According to r2SCAN+D4, cubic Laves phase ZrCr2 has a spin moment per Cr atom of 2.46 μ_B.